According to r²SCAN+rVV10, Pb₂HgS₂I₂ [C2/m] has a frequency of the lowest-lying optical mode of 31 cm-1 and a highest optical phonon frequency for q → 0 including the nonanalytic term of 381 cm-1.
According to r²SCAN+rVV10, BaAlSiH [P3m1] has a theoretical density of 3.83 g cm⁻³, an energy relative to the most stable decomposition products of -77 meV atom⁻¹ and a cohesive energy of the solid of 3.84 eV atom⁻¹.